{"formula": "oxygen vacancy with incorporated hydrogen near the interface between amorphous ZrO2 and the amorphous Al2O3 beneath it", "case": "0.9 Å into the amorphous Al2O3 from interface 1", "xc": "HSE06", "remark": "one site in one model; includes a wider rearrangement of the stack; not checked against measurements", "binding energy of H relative to a free H atom (positive if bound), charge state 0 before and after binding [eV]": 2.58, "binding energy E_b referenced to an isolated H atom, positive for a bound state, for the Fermi level at the conduction band minimum of amorphous ZrO2 [eV]": 2.58}